Simulation summary

non-crystalline Ga-Zn oxide of metal composition Ga:Zn = 5:1, metal with a share of the trapped electrons at interstitial H (charge -1; with two electrons trapped on metals) by LAK on r2SCAN geometries (remark: such values missed their lab check; a learned potential made the glass; some sites may ionize in a larger cell; some sites aren't minima in HSE06; most sites include a lasting rearrangement of the glass) -> size of the quadrupole coupling C_Q of ⁷¹Ga (mean over 57 sites where that is Ga) 28.4 MHz, size of the quadrupole coupling C_Q of ⁷¹Ga (lowest of 57 sites where that is Ga) 16.2 MHz, size of the quadrupole coupling C_Q of ⁷¹Ga (highest of 57 sites where that is Ga) 42.7 MHz, scatter (1σ) of the size of the quadrupole coupling C_Q of ⁷¹Ga (over 57 sites where that is Ga) 5.8 MHz, size of the quadrupole coupling C_Q of ⁷¹Ga (mean over the 49 sites where it's bonded to 3 O) 28.3 MHz, size of the quadrupole coupling C_Q of ⁷¹Ga (mean over the 8 sites where it's bonded to 4 O) 28.9 MHz
amorphous In-Ga-Zn oxide (In:Ga:Zn = 4:1:1), nearest metal to an H on metal at an O vacancy holding one H (charge -1; with two electrons trapped on metals) by HSE06 on r2SCAN geometries (remark: such values missed their lab check; a learned potential made the glass; most sites may ionize in a larger cell; some sites aren't minima in HSE06; most sites are probably less stable than at charge +1) -> size of the quadrupole coupling C_Q of ⁷¹Ga (mean over 4 sites where that is Ga) 17.1 MHz, size of the quadrupole coupling C_Q of ⁷¹Ga (lowest of 4 sites where that is Ga) 9.1 MHz, size of the quadrupole coupling C_Q of ⁷¹Ga (highest of 4 sites where that is Ga) 30.5 MHz, scatter (1σ) of the size of the quadrupole coupling C_Q of ⁷¹Ga (over 4 sites where that is Ga) 10.1 MHz
a-InGaZnO (In:Ga:Zn = 1:4:1), nearest metal to an H on metal at an O vacancy holding one H (charge +1) by HSE06 on r2SCAN geometries (remark: such values missed their lab check; a learned potential made the glass) -> size of the quadrupole coupling C_Q of ⁷¹Ga (mean over 21 sites where that is Ga) 22.0 MHz, size of the quadrupole coupling C_Q of ⁷¹Ga (lowest of 21 sites where that is Ga) 11.7 MHz, size of the quadrupole coupling C_Q of ⁷¹Ga (highest of 21 sites where that is Ga) 29.5 MHz, scatter (1σ) of the size of the quadrupole coupling C_Q of ⁷¹Ga (over 21 sites where that is Ga) 5.2 MHz, size of the quadrupole coupling C_Q of ⁷¹Ga (mean over the 14 sites where it's bonded to 3 O and 1 H) 23.4 MHz, size of the quadrupole coupling C_Q of ⁷¹Ga (mean over the 7 sites where it's bonded to 4 O and 1 H) 19.2 MHz
amorphous Ga2O3, nearest metal to an H on metal at interstitial H (charge -1) by LAK on r2SCAN geometries (remark: such values missed their lab check; a learned potential made the glass; some sites aren't minima in HSE06; some sites include a lasting rearrangement of the glass; most sites probably have a lower form) -> size of the quadrupole coupling C_Q of ⁷¹Ga (mean over the 3 sites where it's bonded to 5 O and 1 H) 22.7 MHz